Formula	Space group	Case	Functional	Remark	Result
(221)-oriented Rh₃Co₂Fe₁₁ surface	Pm3̄m	-	r2SCAN	-	surface energy 2.65 J/m²
Al₅Be₂₀Ni₂Mn₃	C2	wavelength: 633, thickness: 10	r2SCAN, for the best-conducting or the mean polarisation	above a zero of ε1 at 0.32 eV that is too damped to count	energy of the lowest plasmon for the best-conducting or the mean polarisation 19.93 eV
BiCdLi	F4̄3m	-	r2SCAN+D4	-	volume 26.0 Å³ per atom
ZnPdIrRuNiY	Pm	-	r2SCAN	-	volume 16.3 Å³ per atom